[DFT-r2SCAN] tetragonal BaLa2Ag3 [P4/mmm]: V/N = 29.7 Å3/atom
[DFT-PBEsol] hexagonal SrMgNI [P6_3mc]: static relative permittivity = 15.4